La2ZrTiSi2 in P-4m2 by HSE06 (remark: doubtful: it includes the strain energy of another functional's geometry) → E_mix (ref. LaZrSi and LaTiSi, both P4/nmm) 5.192 meV per atom